{"compound": "BaIn2Sn", "space_group": "P21/m, #11", "method": "r2SCAN meta-GGA", "Drude plasma frequency [eV]": 2.81, "square root of the mean-square Fermi velocity [×10⁵ m/s]": 5.11, "product of resistivity and mean free path [×10⁻¹⁶ Ω m²]": 35.9, "minimum unscreened plasma frequency [eV]": 1.64, "largest intraband plasma frequency [eV]": 3.27, "ρλ along the most favorable axis [×10⁻¹⁶ Ω m²]": 27.3}
{"compound": "MgTi5S10", "space_group": "P-1, #2", "method": "r2SCAN meta-GGA", "Drude plasma frequency [eV]": 2.30, "square root of the mean-square Fermi velocity [×10⁵ m/s]": 2.95, "product of resistivity and mean free path [×10⁻¹⁶ Ω m²]": 29.1, "minimum unscreened plasma frequency [eV]": 0.84, "largest intraband plasma frequency [eV]": 2.85, "ρλ along the most favorable axis [×10⁻¹⁶ Ω m²]": 19.4}
{"compound": "Pd4SnSe8", "space_group": "F-43m, #216", "method": "r2SCAN meta-GGA", "Drude plasma frequency [eV]": 2.70, "square root of the mean-square Fermi velocity [×10⁵ m/s]": 2.97, "product of resistivity and mean free path [×10⁻¹⁶ Ω m²]": 21.4}
{"compound": "Ba2Pt4GaGe3", "space_group": "P-4m2, #115", "method": "r2SCAN meta-GGA", "Drude plasma frequency [eV]": 4.07, "square root of the mean-square Fermi velocity [×10⁵ m/s]": 4.88, "product of resistivity and mean free path [×10⁻¹⁶ Ω m²]": 15.3, "minimum unscreened plasma frequency [eV]": 3.03, "largest intraband plasma frequency [eV]": 4.50, "ρλ along the most favorable axis [×10⁻¹⁶ Ω m²]": 12.1}
{"compound": "SrMgZnIn2", "space_group": "I4mm, #107", "method": "r2SCAN meta-GGA", "Drude plasma frequency [eV]": 5.69, "square root of the mean-square Fermi velocity [×10⁵ m/s]": 8.67, "product of resistivity and mean free path [×10⁻¹⁶ Ω m²]": 13.5, "minimum unscreened plasma frequency [eV]": 4.98, "largest intraband plasma frequency [eV]": 6.02, "ρλ along the most favorable axis [×10⁻¹⁶ Ω m²]": 12.2}
{"compound": "Hf3Ni2Ge3", "space_group": "Cmcm, #63", "method": "r2SCAN meta-GGA", "Drude plasma frequency [eV]": 3.19, "square root of the mean-square Fermi velocity [×10⁵ m/s]": 3.77, "product of resistivity and mean free path [×10⁻¹⁶ Ω m²]": 19.5, "minimum unscreened plasma frequency [eV]": 2.86, "largest intraband plasma frequency [eV]": 3.43, "ρλ along the most favorable axis [×10⁻¹⁶ Ω m²]": 16.6}
{"compound": "La2Pd3ZnGe4", "space_group": "P-4m2", "method": "r2SCAN meta-GGA", "Drude plasma frequency [eV]": 4.56, "square root of the mean-square Fermi velocity [×10⁵ m/s]": 6.50, "product of resistivity and mean free path [×10⁻¹⁶ Ω m²]": 16.1, "minimum unscreened plasma frequency [eV]": 3.21, "largest intraband plasma frequency [eV]": 5.10, "ρλ along the most favorable axis [×10⁻¹⁶ Ω m²]": 13.1}
{"compound": "Sc3PdGa3Ge2", "space_group": "P-62m, #189", "method": "r2SCAN meta-GGA", "Drude plasma frequency [eV]": 3.12, "square root of the mean-square Fermi velocity [×10⁵ m/s]": 4.12, "product of resistivity and mean free path [×10⁻¹⁶ Ω m²]": 21.9, "minimum unscreened plasma frequency [eV]": 2.65, "largest intraband plasma frequency [eV]": 3.33, "ρλ along the most favorable axis [×10⁻¹⁶ Ω m²]": 20.0}
{"compound": "W3Mo", "space_group": "Cmmm, #65", "method": "r2SCAN meta-GGA", "Drude plasma frequency [eV]": 7.38, "square root of the mean-square Fermi velocity [×10⁵ m/s]": 8.93, "product of resistivity and mean free path [×10⁻¹⁶ Ω m²]": 8.56, "minimum unscreened plasma frequency [eV]": 7.11, "largest intraband plasma frequency [eV]": 7.67, "ρλ along the most favorable axis [×10⁻¹⁶ Ω m²]": 7.73}
{"compound": "CaNi2P2", "space_group": "I4/mmm, #139", "method": "r2SCAN meta-GGA", "Drude plasma frequency [eV]": 4.74, "square root of the mean-square Fermi velocity [×10⁵ m/s]": 5.49, "product of resistivity and mean free path [×10⁻¹⁶ Ω m²]": 12.2, "minimum unscreened plasma frequency [eV]": 4.39, "largest intraband plasma frequency [eV]": 5.36, "ρλ along the most favorable axis [×10⁻¹⁶ Ω m²]": 10.1}
{"compound": "TiTaNb2C4", "space_group": "P2/m", "method": "r2SCAN meta-GGA", "Drude plasma frequency [eV]": 6.42, "square root of the mean-square Fermi velocity [×10⁵ m/s]": 7.32, "product of resistivity and mean free path [×10⁻¹⁶ Ω m²]": 9.02, "minimum unscreened plasma frequency [eV]": 6.19, "largest intraband plasma frequency [eV]": 6.54, "ρλ along the most favorable axis [×10⁻¹⁶ Ω m²]": 8.71}
{"compound": "CaRuB4", "space_group": "Pbam, #55", "method": "r2SCAN meta-GGA", "Drude plasma frequency [eV]": 2.86, "square root of the mean-square Fermi velocity [×10⁵ m/s]": 3.14, "product of resistivity and mean free path [×10⁻¹⁶ Ω m²]": 19.7, "minimum unscreened plasma frequency [eV]": 1.71, "largest intraband plasma frequency [eV]": 4.04, "ρλ along the most favorable axis [×10⁻¹⁶ Ω m²]": 9.93}
{"compound": "MoPt2", "space_group": "Cmcm, #63", "method": "r2SCAN meta-GGA", "Drude plasma frequency [eV]": 4.18, "square root of the mean-square Fermi velocity [×10⁵ m/s]": 4.71, "product of resistivity and mean free path [×10⁻¹⁶ Ω m²]": 14.5, "minimum unscreened plasma frequency [eV]": 2.93, "largest intraband plasma frequency [eV]": 5.66, "ρλ along the most favorable axis [×10⁻¹⁶ Ω m²]": 8.56}
{"compound": "CaLaCo4Si2", "space_group": "P-6m2, #187", "method": "r2SCAN meta-GGA", "Drude plasma frequency [eV]": 3.30, "square root of the mean-square Fermi velocity [×10⁵ m/s]": 3.53, "product of resistivity and mean free path [×10⁻¹⁶ Ω m²]": 20.3, "minimum unscreened plasma frequency [eV]": 1.40, "largest intraband plasma frequency [eV]": 3.92, "ρλ along the most favorable axis [×10⁻¹⁶ Ω m²]": 15.8}
{"compound": "Sc5In2Si", "space_group": "I4/mcm", "method": "r2SCAN meta-GGA", "Drude plasma frequency [eV]": 2.26, "square root of the mean-square Fermi velocity [×10⁵ m/s]": 2.28, "product of resistivity and mean free path [×10⁻¹⁶ Ω m²]": 23.9, "minimum unscreened plasma frequency [eV]": 1.81, "largest intraband plasma frequency [eV]": 2.97, "ρλ along the most favorable axis [×10⁻¹⁶ Ω m²]": 14.9}
{"compound": "Zr3NiPt2ZnAl2", "space_group": "Amm2", "method": "r2SCAN meta-GGA", "Drude plasma frequency [eV]": 3.38, "square root of the mean-square Fermi velocity [×10⁵ m/s]": 3.52, "product of resistivity and mean free path [×10⁻¹⁶ Ω m²]": 19.0, "minimum unscreened plasma frequency [eV]": 1.28, "largest intraband plasma frequency [eV]": 5.43, "ρλ along the most favorable axis [×10⁻¹⁶ Ω m²]": 8.13}
{"compound": "HfZrCoAs", "space_group": "P21/m", "method": "r2SCAN meta-GGA", "Drude plasma frequency [eV]": 2.42, "square root of the mean-square Fermi velocity [×10⁵ m/s]": 2.61, "product of resistivity and mean free path [×10⁻¹⁶ Ω m²]": 23.4, "minimum unscreened plasma frequency [eV]": 2.14, "largest intraband plasma frequency [eV]": 2.67, "ρλ along the most favorable axis [×10⁻¹⁶ Ω m²]": 19.9}
{"compound": "SrAcZn2", "space_group": "Fm-3m, #225", "method": "r2SCAN meta-GGA", "Drude plasma frequency [eV]": 4.65, "square root of the mean-square Fermi velocity [×10⁵ m/s]": 6.73, "product of resistivity and mean free path [×10⁻¹⁶ Ω m²]": 16.1}
{"compound": "Tm5Pt3", "space_group": "P63/mcm, #193", "method": "r2SCAN meta-GGA", "Drude plasma frequency [eV]": 2.70, "square root of the mean-square Fermi velocity [×10⁵ m/s]": 2.75, "product of resistivity and mean free path [×10⁻¹⁶ Ω m²]": 19.7, "minimum unscreened plasma frequency [eV]": 2.29, "largest intraband plasma frequency [eV]": 3.36, "ρλ along the most favorable axis [×10⁻¹⁶ Ω m²]": 13.0}
{"compound": "Cs5Au3F", "space_group": "I4/mcm, #140", "method": "r2SCAN meta-GGA", "Drude plasma frequency [eV]": 1.26, "square root of the mean-square Fermi velocity [×10⁵ m/s]": 2.12, "product of resistivity and mean free path [×10⁻¹⁶ Ω m²]": 70.1, "minimum unscreened plasma frequency [eV]": 1.22, "largest intraband plasma frequency [eV]": 1.28, "ρλ along the most favorable axis [×10⁻¹⁶ Ω m²]": 66.9}
{"compound": "Ba2YPtO6", "space_group": "Fm-3m, #225", "method": "r2SCAN meta-GGA", "Drude plasma frequency [eV]": 1.58, "square root of the mean-square Fermi velocity [×10⁵ m/s]": 1.77, "product of resistivity and mean free path [×10⁻¹⁶ Ω m²]": 36.4, "transport spin polarization [%]": -100}
{"compound": "ZrRu2Zn", "space_group": "P4/mmm, #123", "method": "r2SCAN meta-GGA", "Drude plasma frequency [eV]": 5.20, "square root of the mean-square Fermi velocity [×10⁵ m/s]": 4.29, "product of resistivity and mean free path [×10⁻¹⁶ Ω m²]": 8.72, "minimum unscreened plasma frequency [eV]": 5.10, "largest intraband plasma frequency [eV]": 5.41, "ρλ along the most favorable axis [×10⁻¹⁶ Ω m²]": 8.54}
{"compound": "Sc5Cu4Au", "space_group": "P4/mmm", "method": "r2SCAN meta-GGA", "Drude plasma frequency [eV]": 4.94, "square root of the mean-square Fermi velocity [×10⁵ m/s]": 5.13, "product of resistivity and mean free path [×10⁻¹⁶ Ω m²]": 10.8, "minimum unscreened plasma frequency [eV]": 4.07, "largest intraband plasma frequency [eV]": 5.32, "ρλ along the most favorable axis [×10⁻¹⁶ Ω m²]": 9.21}
{"compound": "CaAl5", "space_group": "P6/mmm, #191", "method": "r2SCAN meta-GGA", "Drude plasma frequency [eV]": 6.59, "square root of the mean-square Fermi velocity [×10⁵ m/s]": 9.40, "product of resistivity and mean free path [×10⁻¹⁶ Ω m²]": 11.3, "minimum unscreened plasma frequency [eV]": 6.03, "largest intraband plasma frequency [eV]": 7.59, "ρλ along the most favorable axis [×10⁻¹⁶ Ω m²]": 8.82}